With r²SCAN, we obtain for Ir2BeSi (P21) a formation energy per atom of -0.60 eV atom⁻¹.

Calculations on NaIrBi (#139) with r²SCAN+rVV10 yield a shear elastic modulus of 22 GPa and a tensile modulus of 57 GPa.